Calculated properties

Mn4Al11 in P-1 by r2SCAN → largest site-resolved magnetic moment 2.62 μB, magnetization 0.12 T, magnitude of the spin polarization at the Fermi level 10 %
ThBi in Pm-3m by r2SCAN → largest site-resolved magnetic moment 0.40 μB, magnetization 0.15 T, magnitude of the spin polarization at the Fermi level 3 %